According to r2SCAN+rVV10, an F atom (in F4W; bonded to W, and to Zn of the surface) of the adsorbed product of the step WF5* → WF4* + F* (earlier: WF6 dissociates at its bond to F) on bare wurtzite ZnO(10-10) (coverage 0.75 per nm²) (remark: the product may have lower forms) has a bond length F-W of 2.07 Å, a bond length F-Zn (to the surface) of 2.00 Å and a height above the adsorbate-free surface's top heavy atom of 1.6 Å.
According to r2SCAN+rVV10, an F atom (bonded to W, and to Zr of the surface; one of 3 alike) of intact adsorbed WF6 on surface-hydroxylated m-ZrO<sub>2</sub>(-111) (4.5 OH_br/nm²) (surface coverage 0.75 nm⁻²) (remark: a bond of the surface opens) has a bond length F-W of 2.13 Å, a bond length F-Zr (to the surface) of 2.11 Å and a height above the adsorbate-free surface's top heavy atom of 0.7 Å.